DFT results

Task: estimate the r2SCAN-D4/SMD//B3LYP-D4 result for the aqueous oxidation of the Al-Sb bond of AlCl2(H2O)-SbH2 (a cluster model of AlSb) by H2O2 (3 further explicit waters, etchant at 1 mol/L, multistep oxidation) (remark: this method missed its lab check; includes the metal's uptake of water; the metal may hold too few waters).
Answer: ΔGRC relative to isolated reactants (T = 25 °C) -5.1 kJ/mol, ΔG‡(TS1) vs. separated reactants (Al–O formation, 25 °C) 12.9 kJ/mol, ΔG(INT) relative to isolated reactants (bond unbroken, new metal-bound group other than H₂O, T = 25 °C) 0.6 kJ/mol, ΔG(TS2) vs. separated reactants (Sb–O forming, Al–Sb and O–O breaking, H transfer, 25 °C) -4.4 kJ/mol and relative Gibbs energy of the post-reaction complex (25 °C, separated reactants as zero) -441.2 kJ/mol

Q: What does PBEsol give for the band of the P-H stretch of PH2 bonded to Si (2 modes per cell) at the reacting site after the step PH3(g) → PH2* + H* (at the two atoms of one dimer (bare Si and bare Ge)) on clean, 2×1-reconstructed (001) face of silicon (computational cell 2.4 nm² in area) (remark: not checked against measurements; the product may have lower forms)?
A: The IR intensity per cell from the dynamic dipole normal to the surface is 2.8 km/mol.

Q: What does r2SCAN give for the silicon–oxygen complex (Si_Zr–Oᵢ) in monoclinic zirconium dioxide (P2₁/c, no. 14) (charge -2, at a 3-fold site of O, C1 symmetry, local vibrational mode: the 2nd highest of 3) (remark: its lab check passed, but had no case like this)?
A: The ω_harm is 901 cm^-1, the harmonic mode frequency ω (72-site supercell, Brillouin zone sampled at one point) is 919 cm^-1 and the wavenumber ν̃ in the harmonic approximation (Si-30 replacing Si-28 on the defect's Si site) is 892 cm^-1.

Task: estimate the r2SCAN+rVV10//rev-vdW-DF2 result for atomic Cl adsorbed on Si-terminated tetragonal MoSi2(112) precovered with 3.6 (Cp) per nm² (slab area 1.65 × 10⁻¹⁴ cm² per cell) (remark: the same calculation in rev-vdW-DF2 missed its lab check on clean surfaces; the search may have missed a lower arrangement of the layer; the clean surface's cell may differ in width).
Answer: change in adsorption energy relative to the clean surface (positive = weaker binding) 0.40 eV

Task: estimate the r2SCAN-D4/SMD//B3LYP-D4 result for the aqueous cleavage of the Si-O bond of Si(OH)F2-OSiH3 (a cluster model of SiO2) by HF (no further explicit waters, etchant at 1 mol/L, associative path) (remark: this method missed its lab check).
Answer: effective activation Gibbs energy at 25 °C (maximum rise above the lowest preceding minimum, reactants included) 85.9 kJ/mol and log10 of the Eyring rate constant per bond (s⁻¹) at 25 °C and 1 M etchant -2.3

Task: estimate the HSE06 on r2SCAN geometries result for a Zn atom (neighbours O at 1.93, 1.95 and 1.98 Å; H at 1.65 Å; nearest metal Zn at 2.77 Å; 1.65 Å from the defect) at interstitial H (charge -1; as H on metal; nearest metals Zn at 1.7 Å, In at 2.0 Å, Zn at 2.7 Å, In at 2.8 Å and Zn at 2.9 Å) in amorphous In-Zn oxide (In:Zn = 1:2) (remark: such values missed their lab check; a learned potential made the glass; usually not the lowest form at this charge; includes a lasting rearrangement of the glass).
Answer: ⁶⁷Zn NQCC (C_Q) 13.6 MHz and EFG asymmetry parameter η 0.11

Task: estimate the ωB97M-V//ωB97X-D3(BJ) result for the gas-phase ion-pair formation e⁻ + CoCp(CO)(thf) → Co(CO)(thf)⁺ + Cp⁻ + e⁻ (thf: tetrahydrofuran) (remark: not checked against measurements; the double hybrid and the other functionals disagree; a ground state's spin is unsure).
Answer: thermochemical threshold Eth(0 K) 6.76 eV

Task: estimate the RPBE//r2SCAN+rVV10 result for the etch step *In + *PH2 + HF(g) → *In-F + PH3(g) (HF turning PH2 into PH3; once the site has reacted with 2 HF) on uncovered InP (110) crystal face (simulation box with 1.47 nm² in-plane area) (remark: not checked against measurements; a higher saddle may lie on the way; the saddle covers only a later part of the step; the saddle covers only part of the step).
Answer: reverse activation energy relative to the adsorbed products 0.56 eV

Task: estimate the PBEsol result for the band of the bend of OH bonded to two Hf (the highest in wavenumber of 4 such; one mode per cell) at the reacting site after the step O-H* + MoO2Cl2 → O-MoO2Cl* + HCl on amorphous HfO₂ surface model (OH coverage = 6.7 nm⁻²) (computational cell 1.2 nm² in area) (remark: not checked against measurements; one small patch, and a learned potential made the glass; the product may have lower forms; rough, from few k-points).
Answer: in-plane IR intensity per cell (x + y) 59 km/mol

Task: estimate the ωB97M-V/SMD//B3LYP-D4 result for intermediate INT1 of aqueous-phase Si–N bond scission by H₂PO₄⁻ in the Si3N4 model cluster Si(NH₂)F₂-NHSiH₃ (3 further explicit waters, etchant at 1 mol/L, associative path; at this point: adduct).
Answer: Si(central)–N(leaving) Wiberg index 0.79, IAO charge on the central Si atom 1.90 e, leaving-nitrogen IAO charge -1.19 e and Wiberg bond order (WBO) of the new silicon–oxygen bond 0.64

Q: What does HSE06 ΔSCF give for an O atom (bonded to 4 Ga at 1.93 to 2.07 Å; 4.6 Å from the defect's centre; 1.6 Å into the β-Ga2O3 from the interface) at an O vacancy (charge +2; 6.0 Å into the β-Ga2O3 from the interface) in a stack of amorphous Al₂O₃ film on a β-Ga₂O₃(2̄01) substrate (remark: atoms' shifts narrowly missed their lab check; one small model of the interface; the glass has partly ordered)?
A: The O 1s BE shift vs. the same atom without the defect is 1.07 eV.

Q: What does RPBE ΔSCF on r2SCAN+rVV10 geometries give for a surface Si atom (bonded to 4 Ni and Si, and to O of the adsorbate; level with the adsorbate-free surface's top heavy atom) beside intact adsorbed dicobalt hexacarbonyl tert-butylacetylene on clean NiSi(010) surface (indexed in Pnma with b as the shortest axis) (surface coverage 0.44 nm⁻²) (remark: its lab check passed, but had no case like this; the thin slab distorts; the surface is metastable, as it has a lower form; partly dissociated, with a bond stretched by over 18%; a bond of the surface opens)?
A: The BE(Si 2p3/2) relative to the Fermi edge with single-line experimental calibration is 99.98 eV and the ΔBE(Si 2p3/2) vs. the substrate peak is 0.30 eV.